First-principles data

| Crystal | Space group | System | Functional | Oxygen-17 quadrupole coupling constant (QCC) [MHz] | Voronoi atomic spin population ρ [electrons] |
|---|---|---|---|---|---|
| sapphire (aluminium oxide) | - | complex of a La-for-Al substitution and a C-for-Al substitution, charge -2, spin 1/2, about C1 symmetry, nucleus: O with 1 C at 1.43 Å and 3 Al at 1.89 to 2.07 Å, 1.43 Å from the atom with the most spin | r²SCAN on HSE06 geometries | -6.28 | 0.056 |
| monoclinic HfO2 | P21/c | C on O's site next to Sc on Hf's site, charge 0, spin 1/2, on the O site with 3 Hf at a mean 2.08 Å, about C1 symmetry, nucleus: O with 1 C at 1.39 Å, 1 Sc at 2.11 Å and 2 Hf at 2.23 to 2.73 Å, 1.39 Å from the atom with the most spin | r²SCAN on HSE06 geometries | -8.04 | 0.109 |